Simulation summary

We ran r²SCAN+rVV10 on N/CoSi2(111) (Si-Co-Si trilayer termination) at 16.4 N nm⁻², from the clean surface (surface unit cell of 1.10 nm²) (remark: a rebuilt layer, which a real surface needn't reach; from a provisional projection; r2SCAN+rVV10's magnetism here may be an artefact) and found that its average ICOHP of the intact Si–Co back bonds before surface modification (lifted surface Si bonded to 3 added N) is -1.74 eV and its ICOHP_avg of retained Si–Co back bonds following the modification step (lifted surface Si coordinated by 3 introduced N) is -2.57 eV.